DFT results

Q: What does LDA give for a B-for-N substitution (BN) in pyrite-type GeN₂ (1 in 16) (remark: doubtful: it includes the strain energy of another functional's geometry)?
A: The ΔE_sub is 2.5 eV.

Task: estimate the HSE06+D3(BJ) result for a P-for-S substitution (PS) (next to 3 Pt) in Sn₂Pt₃S₂Se₈ [P3m1] (1 in 6).
Answer: mean density of states in a window of roughly ±0.4 eV centred on EF 0.092 states/eV per atom

Task: estimate the WC result for the (110) face of TaMn₂Ge [Fm3̄m] (6.2 Å film).
Answer: computed bandgap energy 0.0 eV

Q: What does optB86b-vdW give for La₃AlO [Pm3̄m]?
A: The mean density of states in a window of roughly ±0.4 eV centred on EF is 0.723 states/eV per atom.

Task: estimate the r2SCAN result for the (100) face of YNbSi [P4/nmm] (7.9 Å film).
Answer: avg. NN distance rNN 2.748 angstrom, extent of the slab's atomic coordinates along the surface normal 6.045 angstrom and smallest interatomic separation 2.639 angstrom

Task: estimate the HSE06 result for a neutral Ne interstitial in RaCoTeO6 [P312] (27-atom cell).
Answer: net spin magnetic moment per cell 3 Bohr magnetons and maximum local spin moment 1.058 Bohr magnetons

Q: What does PET-OMat-S (machine-learned potential) give for a neutral As-site vacancy (VAs) in CsZn₄P₂As [P4/mmm] (32-atom cell, from the pure elements)?
A: The formation enthalpy is 1.6 eV.

Q: What does r²SCAN-L give for the (100) surface of BaPt2Zn4 [P42/mnm] (11.8 Å film)?
A: The computed bandgap energy is 0.0 eV.

Q: What does HSEsol give for the (110) face of Ti₃Ru₂Cu [P4/mmm] (8.6 Å film)?
A: The workfunction is 4.6 eV.

Task: estimate the optB88-vdW result for a Pb-for-Cu substitution (PbCu) in CuHg₂InS₄ [Pmn2₁] (1 in 4) (remark: doubtful: it includes the strain energy of another functional's geometry).
Answer: ΔE_sub 0.7 eV

Task: estimate the rVV10 result for InAlTe₃ [R3m].
Answer: lowest zone-center optical phonon frequency (negative if imaginary) -41.79 cm^-1

Q: What does LDA give for a neutral Al-on-S antisite (AlS) (site 3 of 3) in Al₂S₃ [C2/m] (60-atom cell, Al-rich) (remark: doubtful: it includes the strain energy of another functional's geometry)?
A: The formation enthalpy is 2.0 eV.

Task: estimate the WC result for a two-dimensional structure of AlB₂N₃.
Answer: electron affinity χ 1.6 eV

Task: estimate the PBEsol result for the (001) surface of BaPdGe [P213] (10.1 Å film).
Answer: mean density of states in a window of roughly ±0.2 eV centred on EF 0.635 states/eV per atom

Q: What does rVV10 give for an Au-for-Se substitution (AuSe) (site 2 of 2) in SeO₂ [Pmc2₁] (1 in 8) (remark: doubtful)?
A: The computed widest gap in the density of states around EF is 0.886 eV.

Q: What does PBEsol give for the (100) surface of ZrPdAg [I4mm] (8.7 Å film)?
A: The mean density of states in a window of roughly ±0.2 eV centred on EF is 0.933 states/eV per atom.